Calculated properties

- WTiO4 (space group Imm2, orthorhombic), +3.6% (001) biaxial strain: DFT-PBEsol mean atomic volume 16.0 A^3/atom
- barium ditelluride (space group I4/mcm, tetragonal), +2% (001) biaxial strain: PET-OMAD-S (machine-learned potential) minimum optical phonon frequency ω_min at the Γ point (imaginary modes negative) 17.42 cm^-1